With r²SCAN, we obtain for a sodium atom occupying a potassium lattice site in K2SbNbO6 (space group Pmm2, #25) (1-in-8 replacement) a substitutional energy of 0.25 eV.

Calculations on a boron atom occupying a carbon lattice site in SnSi2CGe2 (space group P3m1, #156) (1-in-4 replacement) with PBEsol (remark: doubtful) yield a substitutional energy of -0.80 eV.

With MACE-MPA-0 (machine-learned potential), we obtain for As substituting for N (next to 1 Hf and 5 Ti) in HfTi3N2 (space group Amm2) (1 in 8) a substitutional energy of 3.86 eV.

With PBEsol, we obtain for a phosphorus atom occupying a tellurium lattice site (site 1 of 2) in SnGe2SeTe2 (space group Cm, #8) (1-in-8 replacement) (remark: doubtful: it relaxed to a cell whose proportions differ from the given one's by over 8%) a substitutional energy of 0.53 eV.

With rev-vdW-DF2, we obtain for a zinc atom occupying a gallium lattice site in AlGa2Sb3 (space group I-4m2, #119) (-1% biaxial strain in the (001) plane, 1/10 doping) (remark: doubtful: it includes the strain energy of another functional's geometry) a substitutional energy of 0.32 eV.

Calculations on a phosphorus atom occupying a carbon lattice site in magnesium acetylide (space group I4/mmm, #139) (1-in-16 replacement) with PBE yield a substitutional energy of 1.38 eV.

With PET-OMat-S+D3(BJ) (machine-learned potential), we obtain for an erbium atom occupying a hafnium lattice site in ordered Ti0.5Hf0.5O2 (space group F-43m, #216) (1-in-4 replacement) a substitutional energy of 2.56 eV.

With PBEsol, we obtain for Ba substituting for Na in rock-salt NaF (space group Fm-3m) (1 in 16) (remark: doubtful) a substitutional energy of 1.37 eV.

Calculations on Ge substituting for P in Ga2NP (space group R3m) (1 in 7) with PET-MAD-S 1.6 (machine-learned potential) yield a substitutional energy of 2.13 eV.

With PBEsol, we obtain for Zn substituting for Cd in spinel CdAl2O4 (space group Fd-3m) (1 in 8) (remark: doubtful: it includes the strain energy of another functional's geometry) a substitutional energy of -1.24 eV.

Calculations on a tin atom occupying an antimony lattice site (site 2 of 2) in GST124 (space group R3m, #160) (1-in-8 replacement) with PET-OMat-S (machine-learned potential) (remark: doubtful: it includes the strain energy of another functional's geometry) yield a substitutional energy of -0.52 eV.

With MACE-MPA-0 (machine-learned potential), we obtain for a selenium atom occupying a phosphorus lattice site in FeLiP (space group P4/nmm, #129) (1-in-8 replacement) a substitutional energy of 0.37 eV.